Computed values

formula	method	result
MgS0.3125Te0.6875/CdSe0.6875Te0.3125 on a (001) MgS0.3125Te0.6875 substrate	HSE06 with spin–orbit coupling	electron barrier from the first layer into the second -1.361 eV; hole barrier from the first layer into the second -0.253 eV; calculated first layer's gap 2.741 eV; calculated second layer's gap 1.127 eV
β-Al1.25Ga0.75O3/β-Al0.5In0.25Ga1.25O3 on a (010) β-Ga2O3 substrate	a dielectric-dependent hybrid with spin–orbit coupling	electron barrier from the first layer into the second -1.043 eV; calculated first layer's gap 6.367 eV; calculated second layer's gap 5.172 eV